First-principles data

Calculations on an N dangling bond (backed by three Ga) with O in place of the N near the interface of Si3N4 on the polar faces of Al0.25Ga0.75N (1.0 Å into the Al0.25Ga0.75N from interface 2, the N face, (000-1), of Al0.25Ga0.75N against Si3N4) with HSE06 (remark: one site in one model) yield a net spin moment (charge state 0) of 0.00 μB, a length of the O atom's shortest bond, to Ga (charge state 0) of 1.889 Å and an intrinsic atomic orbital (IAO) charge of the O atom (charge state 0) of -0.74 e.

Calculations on 2H-MoS2 (P63/mmc) with V on 3.12% of the Mo sites (5.8×10²⁰ cm⁻³) (bulk layered crystal, periodic array of neutral dopants, at the undoped r2SCAN+rVV10 lattice, no spin-orbit coupling) with TASK on r2SCAN+rVV10 geometries (remark: not checked against measurements) yield a shift of the valence band edge on doping (aligned at the host's cores) of 0.077 eV, a spectral weight kept by the valence band edge of 96 %, a share of the valence band edge on V of 5.2 %, a shift of the conduction band edge on doping (aligned at the host's cores) of 0.028 eV, a spectral weight kept by the conduction band edge of 98 % and a share of the conduction band edge on V of 1.2 %.

Calculations on antipolar orthorhombic (Pbca) ZrO2 with Y on 9.38% of the cation sites and V on 9.38% of the cation sites (stress-free, one quasi-random Zr26Y3V3O64 cell) with LDA (remark: not checked against measurements; the polar phase is strongly distorted) yield an energy relative to the polar Pca21 phase of 10.5 meV per formula unit.

Calculations on an O atom (bonded to 3 Ga at 1.85 to 1.95 Å) in amorphous InGaO_x (In/Ga = 1/2) (quenched structure 3, no defects) with r2SCAN with semicore states (remark: such values missed their lab check; a learned potential made the glass) yield a quadrupole coupling C_Q of ¹⁷O of 6.02 MHz.

Calculations on S on N's site next to Sc on Ga's site in wurtzite GaN (P63mc) (charge +1, C3v symmetry, local vibrational mode: the 2nd highest of 2, mainly a stretch of Sc-S, in a phonon gap) with HSE06 at r2SCAN's lattice (remark: its lab check passed, but had no case like this) yield a harmonic wavenumber of 389 cm-1.

Calculations on Cd on Li's site in ferroelectric LiNbO3 (R3c) with HSE06 (remark: this method missed its lab check on levels) yield an emission width at 300 K (hole capture at charge 0) of 0.60 eV.

Calculations on Nb on Hf's site next to Y on Hf's site in monoclinic HfO2 (P21/c) (charge -1, spin 1/2, about C1 symmetry, nucleus: O with 1 Hf at 2.01 Å, 1 Nb at 2.02 Å and 1 Y at 2.27 Å, 2.02 Å from the atom with the most spin) with r2SCAN on HSE06 geometries yield a quadrupole coupling eQVzz/h of ¹⁷O of -1.79 MHz and a net spin on the atom (in its Voronoi cell) of 0.040 electrons.

With r2SCAN+rVV10, we obtain for a Cl atom (in Cl2Nb; bonded to Nb, and to W of the surface; one of 2 alike) of reacted NbCl5 (split into Cl2Nb (on W) and 3 × Cl (on W)) on adsorbate-free W (110) facet (surface coverage 0.88 nm⁻²) (remark: other products may be lower) a bond length Cl-Nb of 2.39 Å, a bond length Cl-W (to the surface) of 2.59 Å and a height above the adsorbate-free surface's top heavy atom of 2.7 Å.

Calculations on the vapor-phase abstraction reaction of Hf(CH$_3$O)$_4$ with fluorine atoms producing Hf(CH$_3$O)$_3$(HCHO) and HF with transition-state theory with Eckart tunneling on ωB97M-V//ωB97X-D3(BJ) (remark: not checked against measurements; in ωB97M-V at 300 °C it's limited by collisions, so only an upper bound; overstated, as the saddle lies below the reactants) yield a log10 of the rate constant in cm³ molecule⁻¹ s⁻¹ (100 °C, high-pressure limit) of -9.3, a log10 of the rate constant in cm³ molecule⁻¹ s⁻¹ (200 °C, high-pressure limit) of -9.2, a log10 of the rate constant in cm³ molecule⁻¹ s⁻¹ (300 °C, high-pressure limit) of -9.2 and a log10 of the rate constant in cm³ molecule⁻¹ s⁻¹ (400 °C, high-pressure limit) of -9.2.

Calculations on O$_2$* → 2 O* on O-precovered Rh(211) (7.5 O/nm²) (1.07 nm² of surface per periodic cell) with optB88-vdW//rev-vdW-DF2 (remark: not checked against measurements; an adsorbed state may be short-lived) yield a reaction energy (each species adsorbed separately) of -1.38 eV.

Calculations on a V_O centre in the near-interface region of Al$_2$O$_3$ on cation-terminated In$_{0.5}$Ga$_{0.5}$As(001) (2.0 Å into the amorphous Al2O3 from interface 1, the upper cation-terminated (001) face of In0.5Ga0.5As against Al2O3, total charge 0, reaction: the O vacancy + H2 → 2 H on its cations) with r2SCAN (remark: one path at one site in one model; not checked against measurements) yield a forward barrier of 0.66 eV, a reverse barrier of 1.79 eV and a reaction energy (final less initial state) of -1.13 eV.

Calculations on the first Si-Ge hydrolysis transition state (SiGe cluster model SiH$_2$(GeH$_3$)-GeH$_3$, aqueous) (4 further explicit waters, in pure water, direct path with no adduct; at this point: Si-O forms, Si-Ge breaks and H transfer) with B3LYP-D4/C-PCM yield a Si-Ge distance (bond to the leaving group) of 3.595 Å, a magnitude of the imaginary frequency of 33 cm-1, a Si-O distance (forming bond) of 1.703 Å and an angle between the forming bond and the bond to the leaving group of 166 degrees.

With transition-state theory on r2SCAN+rVV10 with PBEsol's prefactor, we obtain for a single Pt adatom on a pseudomorphic Ru monolayer on Pt(111) (remark: not checked against measurements; the program warned about an electronic state; the slab's magnetism may be an artefact; the added element's arrangement is assumed) a rate per path of hopping in the easiest direction (25 °C) of 13000 s⁻¹, a rate per path of hopping in the easiest direction (100 °C) of 580000 s⁻¹, a rate per path of hopping in the easiest direction (250 °C) of 4.5e+07 s⁻¹ and a rate per path of hopping in the easiest direction (400 °C) of 5.1e+08 s⁻¹.

With r2SCAN, we obtain for an O atom (bonded to 2 In and 2 Zn; 2.78 Å from the defect) at interstitial H (charge -1; as H on metal; nearest metals Zn at 1.8 Å, In at 2.0 Å, Zn at 2.8 Å, Zn at 3.0 Å and In at 3.0 Å) in amorphous InZnO_x (In/Zn = 1/2) (remark: not checked against measurements; a learned potential made the glass; usually not the lowest form at this charge; without the cell's charged background, about 0.2 eV higher per unit of positive charge; with the core hole its sign may differ) an initial-state O 1s binding-energy shift (relative to its element's mean in the defect-free film) of -0.19 eV and an initial-state O 1s binding-energy shift (relative to the same atom without the defect) of -0.18 eV.

With r2SCAN+rVV10, we obtain for the band of the symmetric Mo-Cl stretch of Cl bonded to Mo (one mode per cell) at the reacting site before the step O-MoCl4* + AlMe3 → O-MoMeCl3* + AlMe2Cl (earlier: MoCl5 binds at O-H and loses Cl as HCl) on hydroxylated (101) face of α-cristobalite SiO$_2$ with 4.9 OH nm⁻² present as single silanols (cell covering 1.6 square nanometres) a mean length of the stretching bonds of 2.255 Å and a Cartesian force constant between the bond's two atoms (along the bond) of 13.9 eV/Å².

Calculations on the reaction Al-O + HBr → Al-Br + H-O of one molecule with one Al-O bond in amorphous Al2SiO5 (at one 1.81 Å bond picked as typical, with the attacked Al bonded to 4 O, and the leaving O to 3 Al at angles of 110° and 115° to the bond) with r2SCAN+rVV10 (remark: a learned potential made the glass; other bonds change too; the attacked bond doesn't fully break) yield a zero-point correction to the transition-state energy (relative to the free gas and the empty glass) of 0.01 eV.

Calculations on Cu diffusion along the Σ11 (113)[1-10] symmetric tilt grain boundary in fcc Ir with PBEsol (remark: the same calculation in r2SCAN missed its lab check) yield a segregation energy from its most stable site in bulk Ir (negative if bound) of -0.23 eV.

With HSE06 + one-dimensional multiphonon theory, we obtain for the (P$_{\mathrm{C}}$–P$_{\mathrm{Si}}$) defect complex in 4H-silicon carbide (P6$_3$mc, hexagonal) (C_h–Si_k site pair, total magnetization 1 μ_B (q = +1) and 0 μ_B (q = 0)) (remark: one charge is never the lowest (negative U); from an extrapolated curve; depends on where the coupling is taken; such values missed their lab check badly, and real capture can be far faster) a direct multiphonon capture cross-section at 300 K (hole capture at charge 0) of 5.5e-23 cm², a direct multiphonon capture cross-section at 150 K (hole capture at charge 0) of 1.9e-23 cm², a direct multiphonon capture cross-section at 450 K (hole capture at charge 0) of 2.3e-22 cm², a direct multiphonon capture coefficient at 300 K (hole capture at charge 0) of 5e-16 cm³/s and an activation energy of the capture cross-section near 300 K (hole capture at charge 0) of 0.07 eV.

Calculations on a vacancy of Si next to interstitial H in beta-Si3N4 (P63/m) (net spin 1 μB at charge -2 and 0 μB at charge -3) with HSE06 (remark: one charge is never the lowest (negative U); such energies were too low in their lab check) yield a vertical emission energy if radiative (electron capture at charge -2) of 2.58 eV, a vertical photoionization energy (electron release from charge -3) of 4.13 eV, a vertical emission energy if radiative (hole capture at charge -3) of 1.64 eV and a vertical photoionization energy (hole release from charge -2) of 3.18 eV.

Calculations on the reaction Se-Se + HBr → Se-Br + H-Se of one molecule with one Se-Se bond in amorphous GeSe2 (mean over 3 typical bonds) with r2SCAN+rVV10 (remark: barely checked against measurements; a learned potential made the glass; probably about 0.2 eV too low, to judge by coupled cluster on molecules; many such bonds gave no path; at some sites the attacked bond doesn't fully break) yield an activation barrier (from the molecule's lowest state beside the bond) of 1.44 eV.

Calculations on one In atom filling a single Ti vacancy 0.2 Å beneath the Si/Ti-terminated (0001) facet of Ti$_5$Si$_3$ with r2SCAN+rVV10 on rescaled rev-vdW-DF2 geometries (remark: the same calculation in rev-vdW-DF2 missed its lab check on pure metals; the slab may have a lower magnetic state) yield a substitution energy (In taken from gaseous InH3 minus 3/2 H2, Ti returned to solid Ti) of -1.83 eV and a segregation energy (from the like site 5.1 Å deep, negative if this site is favored) of -1.68 eV.

Calculations on a Ga atom (bonded to 5 O; 3.91 Å from the defect) at an O vacancy with one H 3.9 Å away (charge +1; as H on metal; the missing O was bonded to 3 Ga; the metals nearest to the vacant site are Ga at 1.8 Å, Ga at 2.1 Å, Ga at 2.4 Å, Ga at 2.9 Å and Ga at 3.2 Å) in amorphous Ga-Zn oxide (Ga:Zn = 5:1) with HSE06 on r2SCAN geometries (remark: such values missed their lab check; a learned potential made the glass; the sign means little, as η is near 1) yield a quadrupole coupling C_Q of ⁷¹Ga of -20.0 MHz.

Calculations on boron occupying interstitial sites at the (111) twin boundary of MnP-structured NiSi (solute coverage 0.88 atoms/nm²) with r2SCAN + Landauer transport (remark: this method missed its lab check on pure metals' clean boundaries; may not be converged) yield a specific resistance added to the clean boundary's of -0.020 fΩ m², a specific resistance of 1.53 fΩ m², a mean electron reflection probability of 48.4 % and a Landauer conductance per area of 0.3161 ×10¹⁵ S/m².

Calculations on the ligand transfer F* + Al(CH3)3 → CH3* + AlF(CH3)2, which hands CH3 to a top Zn atom (originally bonded to 4 F and 1 O) on fluorinated wurtzite ZnO(10$\bar{1}$0) with 11.9 F/nm² (simulation cell with a 1.34 nm² cross-section parallel to the surface) with RPBE//r2SCAN+rVV10 (remark: not checked against measurements; the surface is metastable, as it has a lower form) yield an energy of the most strongly bound state found (relative to the separated reactants) of -1.48 eV and a reaction energy (from the most strongly bound state found to the separated products) of 1.12 eV.